According to r2SCAN ΔSCF on r2SCAN+rVV10 geometries, a surface Zn atom (bonded to 3 O, and to S of the adsorbate; 1.4 Å below the adsorbate-free surface's top heavy atom) beside intact adsorbed H2S on hydroxylated wz-ZnO(0001) (5.6 μ-OH nm⁻²) (surface concentration Γ = 0.92 nm⁻²) (remark: its lab check passed, but had no case like this; the slab has an unscreened polarization field; at best metastable, as a reacted form is lower; a bond of the surface opens) has a final-state contribution to the Zn 2p3/2 core-level shift relative to the substrate peak of -0.07 eV.